Calculations on a surface O atom (bonded to Si, and to Hf of the adsorbate; 0.3 Å below the adsorbate-free surface's top heavy atom) beside the adsorbed product of the step O-Hf(C5H5)(NMe2)2* + H2O2 → O-Hf(C5H5)(NMe2)(OOH)* + HNMe2 (earlier: HfCp(NMe2)3 binds at O-H and loses NMe2 as HNMe2) on α-cristobalite SiO2(101) with 4.9 single silanols per nm² (coverage 0.61 per nm²) with r2SCAN ΔSCF on r2SCAN+rVV10 geometries (remark: its lab check passed, but had no case like this; the product may have lower forms) yield an O 1s core-level binding energy (CLBE, from the surface's pre-adsorption vacuum level, aligned to one measured peak) of 536.43 eV, an O 1s core-level shift with respect to the substrate line of -1.54 eV, an O 1s XPS shift due to initial-state effects, measured from the substrate's own peak of -0.85 eV and a core-hole screening contribution to the O 1s BE shift relative to the substrate signal of -0.69 eV.

Calculations on a surface O atom (bonded to H and Al, and to Al of the adsorbate; donating 2 H bonds to O; 0.2 Å above the adsorbate-free surface's top heavy atom) beside the adsorbed product of the step (O)2AlMe* + H2O → (O)2Al(OH)* + CH4 (earlier: AlMe3 monomer binds at O-H and loses Me as CH4, then the grafted group loses Me as CH4 to another O-H) on hydroxylated α-Al₂O₃(0001) (15.3 bridging OH/nm²) (adsorbed at a surface density of 0.73 × 10¹⁴ per cm²) with HSE06 ΔSCF on r2SCAN+rVV10 geometries (remark: its lab check passed, but had no case like this; the product may have lower forms) yield an O 1s core-level binding energy (CLBE, from the surface's pre-adsorption vacuum level, aligned to one measured peak) of 536.32 eV and an O 1s core-level shift with respect to the substrate line of 2.16 eV.

With PBEsol ΔSCF on r2SCAN+rVV10 geometries, we obtain for an O atom (bonded to C and Hf, and to Hf of the surface; accepting an H bond from O; one of 3 alike) of intact adsorbed Hf(OMe)4 on a-HfO₂ with OH coverage of 6.7 nm⁻² (adsorbed at a surface density of 0.84 × 10¹⁴ per cm²) (remark: its lab check passed, but had no case like this; one small patch, and a learned potential made the glass) an O 1s core-level binding energy (CLBE, from the surface's pre-adsorption vacuum level, aligned to one measured peak) of 535.96 eV and an O 1s core-level shift with respect to the substrate line of 1.44 eV.